Computed values

1. Cs2RbRhF6 (R-3): HSE06 calculated band gap 4.74 eV
2. KRbSiF2Cl4 (Cm): vdW-DF3-opt1 calculated band gap 4.15 eV
3. AlSc4Zr (P4/mmm): TPSS calculated band gap 0.00 eV
4. LaNi4Cu (F-43m): HSE06 calculated band gap 0.00 eV [lab value: LaNi4Cu (Haucke compound, P6/mmm): band gap 0 eV (a metal, no gap)]
5. LiMnCl6 (C2/m): PBEsol+DMFT calculated band gap 0.00 eV
6. Zr2RuIn (P4/mmm), pressure: 16 GPa: TM calculated band gap 0.00 eV
7. ordered In0.5Ga0.5Se (P3m1), pressure: 1.5 GPa: DD-PBE0 calculated band gap 1.20 eV
8. NbRh3 (Pm-3m): r2SCAN+rVV10 calculated band gap 0.00 eV